Computed values

zincblende indium monoarsenide, F_As, neutral, off-site F, vacancy–interstitial-like, defect concentration 1×10²⁰ cm⁻³ by r²SCAN + T-matrix and Boltzmann transport (remark: this method missed its lab check; the host's gap nearly or wholly closes in this functional; rough, as a distortion around the defect is nearly unstable) → phononic thermal conductivity k_ph at 200 K 11.8 W/(m·K), phononic thermal conductivity k_ph at 400 K 7.25 W/(m·K), phononic thermal conductivity k_ph at 600 K 5.30 W/(m·K)
wurtzite AlN in P63mc, Li on Al's site, charge -2, no free-carrier scattering, 1e20 defects/cm³, averaged over directions by HSE06 (partly with r²SCAN force constants) + T-matrix and Boltzmann transport (remark: the same calculation in r2SCAN missed its lab check on dopants that give free carriers; the defect's scattering is probably a little low) → phononic thermal conductivity k_ph at 200 K 360 W/(m·K), phononic thermal conductivity k_ph at 400 K 160 W/(m·K), phononic thermal conductivity k_ph at 600 K 105 W/(m·K)
3C-SiC in F-43m, Al on C's site, charge +3, 2 unpaired electrons, Al relaxed off the site, like an interstitial beside a vacancy, no free-carrier scattering, 1e20 defects/cm³ by r²SCAN + T-matrix and Boltzmann transport (remark: this method missed its lab check on dopants that give free carriers; the defect's scattering is probably a little low; leaves out scattering by the defect's spin or reorientation; may not be converged in the phonon mesh) → phononic thermal conductivity k_ph at 200 K 246 W/(m·K), phononic thermal conductivity k_ph at 400 K 143 W/(m·K), phononic thermal conductivity k_ph at 600 K 105 W/(m·K)
zincblende GeSi in F-43m, Sb_Ge, modeled as ordered, q = +1 defects at 1E20/cm³, no phonon scattering by electrons or holes by r²SCAN + T-matrix and Boltzmann transport (remark: this method missed its lab check on dopants that give free carriers; the real, disordered material conducts heat much less well) → phononic thermal conductivity k_ph at 200 K 106 W/(m·K), phononic thermal conductivity k_ph at 400 K 59.6 W/(m·K), phononic thermal conductivity k_ph at 600 K 42.6 W/(m·K)
zinc-blende AlAs in F-43m, Co on Al's site, charge -1, 3 unpaired electrons, no free-carrier scattering, 1e20 defects/cm³ by HSE06 (partly with r²SCAN force constants) + T-matrix and Boltzmann transport (remark: the same calculation in r2SCAN missed its lab check on dopants that give free carriers; the defect's scattering is probably a little low; leaves out scattering by the defect's spin or reorientation) → phononic thermal conductivity k_ph at 200 K 82.8 W/(m·K), phononic thermal conductivity k_ph at 400 K 44.8 W/(m·K), phononic thermal conductivity k_ph at 600 K 30.4 W/(m·K)
wurtzite gallium mononitride, Mg_Ga, charge state -1, free-carrier scattering neglected, defect concentration 1 × 10²⁰ cm⁻³, directionally averaged by PBEsol (partly with r²SCAN force constants) + T-matrix and Boltzmann transport (remark: the same calculation in r2SCAN missed its lab check on dopants that give free carriers; the defect's scattering is probably a little low) → phononic thermal conductivity k_ph at 200 K 247 W/(m·K), phononic thermal conductivity k_ph at 400 K 116 W/(m·K), phononic thermal conductivity k_ph at 600 K 77.0 W/(m·K)
zincblende boron monophosphide, Si_i, defects of charge +2 at 1 × 10²⁰ cm⁻³, no scattering by free electrons or holes by HSE06 (partly with r²SCAN force constants) + T-matrix and Boltzmann transport (remark: the same calculation in r2SCAN missed its lab check on dopants that give free carriers; from a small supercell, whose images affect the defect strongly; the force constants are rough) → phononic thermal conductivity k_ph at 200 K 349 W/(m·K), phononic thermal conductivity k_ph at 400 K 156 W/(m·K), phononic thermal conductivity k_ph at 600 K 110 W/(m·K)
beta-trisilicon tetranitride, Be_Si, charge state -2, free-carrier scattering neglected, defect concentration 1 × 10²⁰ cm⁻³, directionally averaged by HSE06 (partly with r²SCAN force constants) + T-matrix and Boltzmann transport (remark: the same calculation in r2SCAN missed its lab check on dopants that give free carriers; the defect's scattering is probably a little low; the change in the bonds probably reaches beyond the atoms calculated; this method makes the pure crystal's conductivity far too high) → phononic thermal conductivity k_ph at 200 K 264 W/(m·K), phononic thermal conductivity k_ph at 400 K 114 W/(m·K), phononic thermal conductivity k_ph at 600 K 71.7 W/(m·K)
boron nitride in F-43m, Cu_i, defects of charge -1 at 1 × 10²⁰ cm⁻³, no scattering by free electrons or holes by r²SCAN + T-matrix and Boltzmann transport (remark: this method missed its lab check on dopants that give free carriers; the defect's scattering is probably a little low) → phononic thermal conductivity k_ph at 200 K 382 W/(m·K), phononic thermal conductivity k_ph at 400 K 220 W/(m·K), phononic thermal conductivity k_ph at 600 K 195 W/(m·K)
wurtzite zinc monoxide in P63mc, Ca_Zn, direction-averaged, at a neutral defect density of 1e20 cm^-3 by r²SCAN + T-matrix and Boltzmann transport (remark: this method missed its lab check) → phononic thermal conductivity k_ph at 200 K 57.6 W/(m·K), phononic thermal conductivity k_ph at 400 K 27.6 W/(m·K), phononic thermal conductivity k_ph at 600 K 17.5 W/(m·K)
diamond cubic Si in Fd-3m, S on Si's site, charge +2, no free-carrier scattering, 1e20 defects/cm³ by HSE06 (partly with r²SCAN force constants) + T-matrix and Boltzmann transport (remark: the same calculation in r2SCAN missed its lab check on dopants that give free carriers; from a small supercell, whose images affect the defect strongly) → phononic thermal conductivity k_ph at 200 K 220 W/(m·K), phononic thermal conductivity k_ph at 400 K 97.6 W/(m·K), phononic thermal conductivity k_ph at 600 K 63.3 W/(m·K)
magnesium monoxide in Fm-3m, As_Mg, defects of charge +1 at 1 × 10²⁰ cm⁻³, no scattering by free electrons or holes by PBEsol (partly with r²SCAN force constants) + T-matrix and Boltzmann transport (remark: the same calculation in r2SCAN missed its lab check on dopants that give free carriers; the defect's scattering is probably a little low) → phononic thermal conductivity k_ph at 200 K 62.1 W/(m·K), phononic thermal conductivity k_ph at 400 K 32.4 W/(m·K), phononic thermal conductivity k_ph at 600 K 21.3 W/(m·K)
wurtzite beryllium monoxide in P63mc, H_O, 1E20 defects/cm3 of charge -1, H shifted off its lattice site (interstitial-like, adjacent vacancy), no phonon scattering by carriers, direction-averaged by r²SCAN + T-matrix and Boltzmann transport (remark: this method missed its lab check on dopants that give free carriers; the defect's scattering is probably a little low) → phononic thermal conductivity k_ph at 200 K 219 W/(m·K), phononic thermal conductivity k_ph at 400 K 124 W/(m·K), phononic thermal conductivity k_ph at 600 K 89.2 W/(m·K)
zincblende gallium monoarsenide, Nb_Ga, neutral charge state, spin moment 2 μ_B, defect density 1×10²⁰ cm⁻³ by HSE06 (partly with r²SCAN force constants) + T-matrix and Boltzmann transport (remark: the same calculation in r2SCAN missed its lab check; leaves out scattering by the defect's spin or reorientation; from a small supercell, whose images affect the defect strongly) → phononic thermal conductivity k_ph at 200 K 46.8 W/(m·K), phononic thermal conductivity k_ph at 400 K 25.0 W/(m·K), phononic thermal conductivity k_ph at 600 K 16.9 W/(m·K)
IGZO in R3m, Mg_In, modeled as ordered, 1 x 10^20 defects per cm^3 of charge -1, ignoring phonon scattering by free carriers, mean over all directions by PBEsol (partly with r²SCAN force constants) + T-matrix and Boltzmann transport (remark: the same calculation in r2SCAN missed its lab check on dopants that give free carriers; the defect's scattering is probably a little low; the real, disordered material conducts heat much less well) → phononic thermal conductivity k_ph at 200 K 35.8 W/(m·K), phononic thermal conductivity k_ph at 400 K 15.2 W/(m·K), phononic thermal conductivity k_ph at 600 K 9.61 W/(m·K)
bixbyite diindium trioxide, Sc_In, indium site of C2 point symmetry, uncharged, [defect] = 1 × 10²⁶ m⁻³ by HSE06 (partly with r²SCAN force constants) + T-matrix and Boltzmann transport (remark: the same calculation in r2SCAN missed its lab check) → phononic thermal conductivity k_ph at 200 K 20.9 W/(m·K), phononic thermal conductivity k_ph at 400 K 9.05 W/(m·K), phononic thermal conductivity k_ph at 600 K 6.09 W/(m·K)
cubic diamond (carbon), W_C, neutral charge state, spin moment 2 μ_B, defect density 1×10²⁰ cm⁻³ by PBEsol (partly with r²SCAN force constants) + T-matrix and Boltzmann transport (remark: the same calculation in r2SCAN missed its lab check; leaves out scattering by the defect's spin or reorientation; from a small supercell, whose images affect the defect strongly) → phononic thermal conductivity k_ph at 200 K 442 W/(m·K), phononic thermal conductivity k_ph at 400 K 400 W/(m·K), phononic thermal conductivity k_ph at 600 K 371 W/(m·K)
diamond-cubic Ge in Fd-3m, Ta on Ge's site, charge -1, 2 unpaired electrons, no free-carrier scattering, 1e20 defects/cm³ by r²SCAN + T-matrix and Boltzmann transport (remark: this method missed its lab check on dopants that give free carriers; leaves out scattering by the defect's spin or reorientation) → phononic thermal conductivity k_ph at 200 K 46.6 W/(m·K), phononic thermal conductivity k_ph at 400 K 27.0 W/(m·K), phononic thermal conductivity k_ph at 600 K 19.1 W/(m·K)
β-gallium sesquioxide in C2/m, P_O, three-coordinate oxygen site (two Ga_tet neighbors), defect charge -1, P relaxed off-center, electron–phonon scattering not included, 1 × 10²⁰ defects per cm³, isotropic average by PBEsol (partly with r²SCAN force constants) + T-matrix and Boltzmann transport (remark: the same calculation in r2SCAN missed its lab check on dopants that give free carriers; the defect's scattering is probably a little low) → phononic thermal conductivity k_ph at 200 K 19.6 W/(m·K), phononic thermal conductivity k_ph at 400 K 10.1 W/(m·K), phononic thermal conductivity k_ph at 600 K 6.94 W/(m·K)
cubic BAs in F-43m, Fe on B's site, charge +1, no free-carrier scattering, 1e20 defects/cm³ by r²SCAN + T-matrix and Boltzmann transport (remark: this method missed its lab check on dopants that give free carriers) → phononic thermal conductivity k_ph at 200 K 224 W/(m·K), phononic thermal conductivity k_ph at 400 K 140 W/(m·K), phononic thermal conductivity k_ph at 600 K 109 W/(m·K)